Simulation summary

| Crystal | Case | Theory | Remark | Result |
|---|---|---|---|---|
| reaction AlH3Cl* + Cu* → AlH2Cl* + CuH* on Cu(111) | - | harmonic transition-state theory on rev-vdW-DF2 | this method missed its lab check on barriers; the saddle is only one stage's, and another may be higher; DFT didn't follow the whole path | base-10 logarithm of the per-site forward rate constant in s⁻¹ at 200 °C and unit coverages 11.5; base-10 logarithm of the per-site forward rate constant in s⁻¹ at 300 °C and unit coverages 11.8; base-10 logarithm of the per-site forward rate constant in s⁻¹ at 400 °C and unit coverages 12.0; log10 of the site-normalized backward rate constant in s⁻¹ at unit coverages, 300 °C 12.7 |
| the reaction Ru(Me-amd)(CO)2* → Ru(CO)2* + Me-amd* on Ru/Si-terminated CsCl-type RuSi(110) | Me-amd: N,N'-dimethylacetamidinate | harmonic transition-state theory on RPBE//rev-vdW-DF2 | the saddle has no imaginary mode on a rigid slab; the surface itself rearranges | log10 of the forward rate coefficient in s⁻¹ at 200 °C 9.5; log10 of the forward rate coefficient in s⁻¹ at 300 °C 10.2; log10 of the forward rate coefficient in s⁻¹ at 400 °C 10.7; log10 of the site-normalized backward rate constant in s⁻¹ at unit coverages, 300 °C 8.6 |
| surface reaction AlBr₂_ads → AlBr_ads + Br_ads on single-crystal Mo(111) | - | harmonic transition-state theory on r2SCAN+rVV10//rev-vdW-DF2 | the same calculation in rev-vdW-DF2 missed its lab check on barriers | log10 of the forward rate coefficient in s⁻¹ at 200 °C 11.2; log10 of the forward rate coefficient in s⁻¹ at 300 °C 11.4; log10 of the forward rate coefficient in s⁻¹ at 400 °C 11.5; log10 of the site-normalized backward rate constant in s⁻¹ at unit coverages, 300 °C 6.3 |
| N₂(a) → 2 N(a), NiAl(110), Al/Ni termination | - | harmonic transition-state theory on r2SCAN+rVV10//rev-vdW-DF2 | the same calculation in rev-vdW-DF2 missed its lab check on barriers | log10 of the forward rate coefficient in s⁻¹ at 200 °C -8.5; log10 of the forward rate coefficient in s⁻¹ at 300 °C -5.0; log10 of the forward rate coefficient in s⁻¹ at 400 °C -2.5; log10 of the site-normalized backward rate constant in s⁻¹ at unit coverages, 300 °C -11.8; log10 of the reactive sticking coefficient at 300 °C -18.5 |
| *Mo(H₂O)(NH₂) → *Mo(NH₂) + *H₂O on β-Mo₂N(001) (Mo/N-terminated) | - | harmonic transition-state theory on r2SCAN+rVV10//rev-vdW-DF2 | the same calculation in rev-vdW-DF2 missed its lab check on barriers; the saddle is mainly another motion than the bond's breaking | log10 of the forward rate coefficient in s⁻¹ at 200 °C 6.6; log10 of the forward rate coefficient in s⁻¹ at 300 °C 7.8; log10 of the forward rate coefficient in s⁻¹ at 400 °C 8.6; log10 of the site-normalized backward rate constant in s⁻¹ at unit coverages, 300 °C 8.7 |
| the reaction Rh(hfac)(CO)2* → Rh(CF3C(O)CC(CF3)O)(CO)2* + H* on Rh(111) | hfac: hexafluoroacetylacetonate | harmonic transition-state theory on optB88-vdW//rev-vdW-DF2 | the same calculation in rev-vdW-DF2 missed its lab check on barriers | log10 of the forward rate coefficient in s⁻¹ at 200 °C -0.9; log10 of the forward rate coefficient in s⁻¹ at 300 °C 1.6; log10 of the forward rate coefficient in s⁻¹ at 400 °C 3.4; log10 of the site-normalized backward rate constant in s⁻¹ at unit coverages, 300 °C 3.6; log10 of the reactive sticking coefficient at 300 °C 0.0 |
| the reaction CH3N(C)CH3* + O* → CH3N(C)CH2* + OH* on Ru(0001) | - | harmonic transition-state theory on RPBE//rev-vdW-DF2 | - | base-10 logarithm of the per-site forward rate constant in s⁻¹ at 200 °C and unit coverages -2.7; base-10 logarithm of the per-site forward rate constant in s⁻¹ at 300 °C and unit coverages 0.1; base-10 logarithm of the per-site forward rate constant in s⁻¹ at 400 °C and unit coverages 2.1; log10 of the site-normalized backward rate constant in s⁻¹ at unit coverages, 300 °C 7.3 |
| dissociation of adsorbed C₂H₅ into C₂H₄* and H* on Si-terminated C54 TiSi₂(111) | - | harmonic transition-state theory on optB88-vdW//rev-vdW-DF2 | the same calculation in rev-vdW-DF2 missed its lab check on barriers | log10 of the forward rate coefficient in s⁻¹ at 200 °C -1.2; log10 of the forward rate coefficient in s⁻¹ at 300 °C 1.2; log10 of the forward rate coefficient in s⁻¹ at 400 °C 2.8; log10 of the site-normalized backward rate constant in s⁻¹ at unit coverages, 300 °C 4.7 |
| SiClOC(CH₃)(CHC(CH₃)(O))* → SiOC(CH₃)(CHC(CH₃)(O))* + Cl* on Co/Si-terminated CoSi(100) | - | harmonic transition-state theory on optB88-vdW//rev-vdW-DF2 | the same calculation in rev-vdW-DF2 missed its lab check on barriers; a lower path, on which other bonds change too, may exist | log10 of the forward rate coefficient in s⁻¹ at 200 °C 6.6; log10 of the forward rate coefficient in s⁻¹ at 300 °C 7.7; log10 of the forward rate coefficient in s⁻¹ at 400 °C 8.5; log10 of the site-normalized backward rate constant in s⁻¹ at unit coverages, 300 °C 9.6 |
| CNH(a) → CN(a) + H(a) on HfN(100)-Hf/N | - | harmonic transition-state theory on RPBE//rev-vdW-DF2 | the program warned about an electronic state | log10 of the forward rate coefficient in s⁻¹ at 200 °C 6.7; log10 of the forward rate coefficient in s⁻¹ at 300 °C 7.9; log10 of the forward rate coefficient in s⁻¹ at 400 °C 8.8; log10 of the site-normalized backward rate constant in s⁻¹ at unit coverages, 300 °C -2.9 |
| reaction Ir(EtCp)(cod)* → Ir(EtCp)* + cod* on Ir(111) precovered with 5.0 O per nm² | 1.61 nm² cell, cod: 1,5-cyclooctadiene | harmonic transition-state theory on rev-vdW-DF2 | this method missed its lab check on clean surfaces' barriers; the barrier may be too high, as the path starts above the reactants' lowest state; DFT didn't follow the whole path; may be too fast, as any rise to the separated fragments isn't counted | log10 of the forward rate coefficient in s⁻¹ at 200 °C -4.8; log10 of the forward rate coefficient in s⁻¹ at 300 °C -1.7; log10 of the forward rate coefficient in s⁻¹ at 400 °C 0.5 |
| CH₃C(CH₂)NCCH₃(a) → CH₃CNC(CH₂)CH₂(a) + H(a) on the Al-terminated (001) face of θ-CuAl₂ | - | harmonic transition-state theory on rev-vdW-DF2 | this method missed its lab check on barriers | log10 of the forward rate coefficient in s⁻¹ at 200 °C 1.8; log10 of the forward rate coefficient in s⁻¹ at 300 °C 3.7; log10 of the forward rate coefficient in s⁻¹ at 400 °C 5.2; log10 of the site-normalized backward rate constant in s⁻¹ at unit coverages, 300 °C 4.7 |
| reaction Ni(dmap)* → Ni(CH3N(CH2)CH2CH(CH3)O)* + H* on Ni(111) | dmap: 1-dimethylamino-2-propoxide | harmonic transition-state theory on rev-vdW-DF2 | this method missed its lab check on barriers | log10 of the forward rate coefficient in s⁻¹ at 200 °C 1.3; log10 of the forward rate coefficient in s⁻¹ at 300 °C 3.3; log10 of the forward rate coefficient in s⁻¹ at 400 °C 4.6; log10 of the site-normalized backward rate constant in s⁻¹ at unit coverages, 300 °C 2.8 |
| splitting of Nb(CH₃)₂* into Nb(CH₃)* and CH₃* on the NbSi₂(101̄2) surface with silicon as the outermost layer | - | harmonic transition-state theory on r2SCAN+rVV10//rev-vdW-DF2 | the same calculation in rev-vdW-DF2 missed its lab check on barriers; a bond is so stretched that an adsorbate may be little more than its pieces | log10 of the forward rate coefficient in s⁻¹ at 200 °C 12.0; log10 of the forward rate coefficient in s⁻¹ at 300 °C 12.3; log10 of the forward rate coefficient in s⁻¹ at 400 °C 12.4 |
| decomposition of adsorbed cyclic CH(SiI₃)CHCHCHCH to adsorbed cyclopentadienyl and adsorbed SiI₃ on the silicon-terminated (011) surface of RhSi in the MnP structure (axes ordered b < a < c) | - | harmonic transition-state theory on RPBE//rev-vdW-DF2 | a reactant or product has no intact minimum | log10 of the forward rate coefficient in s⁻¹ at 200 °C 3.1; log10 of the forward rate coefficient in s⁻¹ at 300 °C 5.1; log10 of the forward rate coefficient in s⁻¹ at 400 °C 6.5; log10 of the reactive sticking coefficient at 300 °C -14.8 |
| decomposition of adsorbed Ti(NH₂)I₃ to adsorbed TiI₃ and adsorbed NH₂ on N/Ti-terminated TiN(100) | - | harmonic transition-state theory on rev-vdW-DF2 | this method missed its lab check on barriers | log10 of the forward rate coefficient in s⁻¹ at 200 °C -4.0; log10 of the forward rate coefficient in s⁻¹ at 300 °C -0.9; log10 of the forward rate coefficient in s⁻¹ at 400 °C 1.2; log10 of the site-normalized backward rate constant in s⁻¹ at unit coverages, 300 °C 10.9 |
| the reaction MoOI* → MoI* + O* on Si-terminated tetragonal MoSi2(112) | - | harmonic transition-state theory on r2SCAN+rVV10//rev-vdW-DF2 | the same calculation in rev-vdW-DF2 missed its lab check on barriers | log10 of the forward rate coefficient in s⁻¹ at 200 °C 0.8; log10 of the forward rate coefficient in s⁻¹ at 300 °C 2.9; log10 of the forward rate coefficient in s⁻¹ at 400 °C 4.4; log10 of the site-normalized backward rate constant in s⁻¹ at unit coverages, 300 °C 3.3 |
| formation of Al(N(CH₃)₂)2* and (Cp)* from Al(N(CH₃)₂)2(Cp)* on Al₃Sc(111) terminated by both Al and Sc atoms | - | harmonic transition-state theory on r2SCAN+rVV10//rev-vdW-DF2 | the same calculation in rev-vdW-DF2 missed its lab check on barriers | log10 of the forward rate coefficient in s⁻¹ at 200 °C 11.0; log10 of the forward rate coefficient in s⁻¹ at 300 °C 11.6; log10 of the forward rate coefficient in s⁻¹ at 400 °C 11.9; log10 of the site-normalized backward rate constant in s⁻¹ at unit coverages, 300 °C 2.2; log10 of the reactive sticking coefficient at 300 °C 0.0 |
| reaction Al(C2H5)(Cp)* → Al(C2H5)* + (Cp)* on Al-terminated γ-TiAl(110) | - | harmonic transition-state theory on rev-vdW-DF2 | this method missed its lab check on barriers; no saddle was found on the path | log10 of the forward rate coefficient in s⁻¹ at 200 °C 12.2; log10 of the forward rate coefficient in s⁻¹ at 300 °C 12.5; log10 of the forward rate coefficient in s⁻¹ at 400 °C 12.7; log10 of the site-normalized backward rate constant in s⁻¹ at unit coverages, 300 °C 9.6 |
| reaction Pt(CH3)3(Cp)* + H* → Pt(CH3)2(Cp)* + CH4* on Si-terminated PtSi(011) (axes b < a < c) | - | harmonic transition-state theory on r2SCAN+rVV10//rev-vdW-DF2 | the same calculation in rev-vdW-DF2 missed its lab check on barriers | base-10 logarithm of the per-site forward rate constant in s⁻¹ at 200 °C and unit coverages 0.9; base-10 logarithm of the per-site forward rate constant in s⁻¹ at 300 °C and unit coverages 2.9; base-10 logarithm of the per-site forward rate constant in s⁻¹ at 400 °C and unit coverages 4.3; log10 of the site-normalized backward rate constant in s⁻¹ at unit coverages, 300 °C -15.1 |
| CH₂CCCHCHC(a) → CHCCCHCHC(a) + H(a) on NiSi(111)-Ni/Si | - | harmonic transition-state theory on rev-vdW-DF2 | this method missed its lab check on barriers | log10 of the forward rate coefficient in s⁻¹ at 200 °C -1.1; log10 of the forward rate coefficient in s⁻¹ at 300 °C 1.4; log10 of the forward rate coefficient in s⁻¹ at 400 °C 3.2; log10 of the site-normalized backward rate constant in s⁻¹ at unit coverages, 300 °C 1.3 |
| the reaction Ir(CH2CHCH)* → Ir* + CH2CHCH* on Si-terminated IrSi(011) (axes b < a < c) | - | harmonic transition-state theory on r2SCAN+rVV10//rev-vdW-DF2 | the same calculation in rev-vdW-DF2 missed its lab check on barriers; the surface itself rearranges | log10 of the forward rate coefficient in s⁻¹ at 200 °C -1.7; log10 of the forward rate coefficient in s⁻¹ at 300 °C 0.9; log10 of the forward rate coefficient in s⁻¹ at 400 °C 2.7; log10 of the site-normalized backward rate constant in s⁻¹ at unit coverages, 300 °C 4.7 |
| AlF* + H* → Al* + HF* on Al/Co-terminated CoAl(110) | - | harmonic transition-state theory on r2SCAN+rVV10//rev-vdW-DF2 | the same calculation in rev-vdW-DF2 missed its lab check on barriers; the slab's lower magnetic state isn't used | base-10 logarithm of the per-site forward rate constant in s⁻¹ at 200 °C and unit coverages -19.1; base-10 logarithm of the per-site forward rate constant in s⁻¹ at 300 °C and unit coverages -13.4; base-10 logarithm of the per-site forward rate constant in s⁻¹ at 400 °C and unit coverages -9.3; log10 of the site-normalized backward rate constant in s⁻¹ at unit coverages, 300 °C 12.3 |
| Al(CH₂CHCH₂)* → Al* + CH₂CHCH₂* on the Al/Rh-terminated RhAl(110) surface | - | harmonic transition-state theory on optB88-vdW//rev-vdW-DF2 | the same calculation in rev-vdW-DF2 missed its lab check on barriers | log10 of the forward rate coefficient in s⁻¹ at 200 °C 3.9; log10 of the forward rate coefficient in s⁻¹ at 300 °C 5.1; log10 of the forward rate coefficient in s⁻¹ at 400 °C 6.0; log10 of the site-normalized backward rate constant in s⁻¹ at unit coverages, 300 °C 7.0 |